- Sr2Ir2Cu (Immm): DFT-r2SCAN formation enthalpy -0.28 eV per atom
- Ti₃TaCo₈ (R3m): DFT-r2SCAN formation enthalpy -0.18 eV per atom
- Ti₇Nb₃Ga₃Sb₃ (P6̄2m): r2SCAN+rVV10 formation enthalpy -0.50 eV per atom
- ZrTi2C (Cmmm): DFT-r2SCAN formation enthalpy -0.48 eV per atom
- Al₂TcCl₆ (Fm3̄m): DFT-r2SCAN formation enthalpy -0.72 eV per atom
- Hf₂Zr₂C₃O (C2/m): DFT-r2SCAN formation enthalpy -1.54 eV per atom
- La₂N₂S (C2/m): DFT-r2SCAN formation enthalpy -1.77 eV per atom
- marcasite-type iron diphosphide: r2SCAN+rVV10 formation enthalpy -0.46 eV per atom [expt.: formation enthalpy = -46 kcal/mol, or -0.665 eV/atom (298 K)]
- MgFeCr4O8 (F-43m): r2SCAN+U formation enthalpy -2.39 eV per atom
- pentaniobium trisilicide (I4/mcm): DFT-r2SCAN formation enthalpy -0.74 eV per atom [expt.: formation enthalpy = -0.6287 eV/atom (298 K)]
- NaCu₃Te₂ (R3̄m): DFT-r2SCAN formation enthalpy -0.29 eV per atom
- strontium pyrotantalate (Cmcm): r2SCANh formation enthalpy -3.34 eV per atom
- K₂Ga₂Sb₂O₇ (P3̄m1): DFT-r2SCAN formation enthalpy -1.85 eV per atom
- boron subarsenide (R3̄m): r2SCAN+rVV10 formation enthalpy -0.21 eV per atom
- BiScSe (P4/nmm): DFT-r2SCAN formation enthalpy -1.17 eV per atom
- LuMoO₄ (P2/c): DFT-r2SCAN formation enthalpy -2.89 eV per atom